Computed values

compound & case & functional & remark & Ti 2p core-level shift relative to the same atom in the defect-free structure [eV] \\
\hline
monoclinic HfO$_2$(010) slab contacted on both sides by TiN(001), with a surplus of 3.7 O atoms nm⁻² & Ti atom (bonded to 1 H at 1.92 Å and 5 N at 1.99 to 2.16 Å; bonded to the added H; 2.1 Å into the electrode from the electrode's outer plane) at interstitial H (2.7 Å into the electrode from the electrode's outer plane) in a stack & LAK ΔSCF on r2SCAN geometries & atoms' shifts narrowly missed their lab check; one small model of the interface & -0.22 \\